Computed values

Task: estimate the PET-OMAD-S (machine-learned potential) result for Al6 Ir1 La1 (space group No. 123).
Answer: G_Hill 43.13 GPa, Hill-averaged Young's modulus 110.7 GPa, elastic stiffness constant C11 140.2 GPa, elastic stiffness constant C12 54.42 GPa, elastic stiffness constant C13 62.15 GPa and elastic stiffness constant C33 130.3 GPa

Q: What does MACE-MPA-0 (machine-learned potential) give for Ag1 Cu1 Sc2 (space group No. 123)?
A: The bulk modulus B is 73 GPa.

Q: What does MACE-MPA-0 (machine-learned potential) give for Ta6O (space group C2/m) (at 15 GPa)?
A: The lowest zone-center optical phonon frequency (negative if imaginary) is 93.54 cm-1.

Task: estimate the MACE-MPA-0 (machine-learned potential) result for La6 O1 S1 Te4 (space group No. 12).
Answer: G_Hill 27.25 GPa, Hill-averaged Young's modulus 70.71 GPa, highest zone-center phonon frequency of the computed cell 220.9 cm-1, energy of mixing ΔE_mix (reference states: La3Te2S and La3Te2O, both in space group P-3m1) 4.401 meV atom⁻¹, VRH Poisson's ratio 0.297 and vL (polycrystal) 3.786 km/s

Task: estimate the DFT (PBEsol) result for Ba2 Gd1 O6 Ta1 (space group No. 225).
Answer: average volume per atom 15 A^3/atom

Q: What does DFT (r2SCAN) give for Ba1 Ga2 Mg1 Zn1 (space group No. 119)?
A: The average volume per atom is 24 A^3/atom.

Q: What does DFT (r2SCAN) give for MgScAu2 (space group P4/mmm)?
A: The phonon resistivity ρph perpendicular to c at T = 300 K is 14.93 μΩ·cm, the c-axis ρe-ph at 300 K is 12.30 μΩ·cm, the electron-phonon mass enhancement parameter λ is 0.479 and the electron mean free path (EMFP) at 300 K is 7.398 nm.

Q: What does QSGW give for As1 K1 Sr1 (space group No. 216) (using the KSrP cell parameters)?
A: The calculated Eg is 2.5 eV.

Task: estimate the hybrid DFT (HSE06) result for O3 Pt1 Sr1 (space group No. 74) ((100) biaxial strain, ε = +1%) (remark: without LO-TO splitting).
Answer: highest phonon wavenumber at q = 0 (without LO–TO splitting) 697 cm-1

Task: estimate the B1WC result for Ba1 Bi2 Sr2 (space group No. 164).
Answer: calculated smallest direct gap 1.072 eV

Task: estimate the DFT (r2SCAN) result for Ag1 Ge1 Sn1 (space group No. 216).
Answer: mean density of states in a window of roughly ±0.2 eV centred on EF 0.529 states/eV per atom

Task: estimate the DFT (r2SCAN) result for ordered Ta5Mo0.5W0.5 (space group No. 12) (+1.5% biaxial strain in (001), no Poisson relaxation) (remark: without LO-TO splitting).
Answer: highest phonon wavenumber at q = 0 (without LO–TO splitting) 196 cm-1

Q: What does DFT (r2SCAN) give for ordered Ba0.125Sr0.875Si2 (space group No. 6)?
A: The mean nearest-neighbour (NN) distance of barium for a coordination number of 9 is 3.387 Å and the mean nearest-neighbour (NN) distance of strontium for a coordination number of 9 is 3.358 Å.

Task: estimate the DFT (r2SCAN) result for Ag1 Cu3 (space group No. 47) (using the NiCu3 cell parameters).
Answer: mean density of states in a window of roughly ±0.2 eV centred on EF 0.264 states/eV per atom and mean magnitude of the group velocity on the Fermi surface 10.70 10⁵ m/s

Q: What does DFT (PBEsol) give for Ag2 Au1 Pt1 (space group No. 187) (remark: doubtful)?
A: The Drude plasma energy ħω_p along the c axis is 6.116 eV.

Q: What does DFT (PBEsol) give for Ge3 S3 Se1 Sn3 Te2 (space group No. 8) (remark: doubtful: the gap is so narrow that the bands may be crossed or inverted)?
A: The calculated Eg is 0.1 eV.